PBEsol gives Cd2 Co1 Mg1 O4 (P3m1, #156) (remark: not the ground state) a volume of 14 Å^3/atom. PBEsol gives F4 Nb1 S2 Ta1 (P4/mmm, #123) (-3% uniaxial deformation along [100]) a volume of 19 Å^3/atom. PBEsol gives Bi1 Fe2 La1 O6 (R32, #155) (external pressure of 5 GPa) a volume of 11 Å^3/atom. MACE-MPA-0 (machine-learned potential) gives Cu1 Sb1 Sn8 (C222, #21) a volume of 27 Å^3/atom.